DFT results

Within r2SCAN+rVV10, acetone adsorbed on clean (100)-oriented TiN surface (lateral cell area: 1.16 nm²) is found to have a closest approach of the molecule's O to any surface Ti atom of 1.82 Å, a closest approach of the molecule's C to any surface Ti atom of 2.26 Å, a percentage elongation of the most stretched C-O bond of the adsorbate of 20 % and a Q_Bader(adsorbate) of -1.01 e.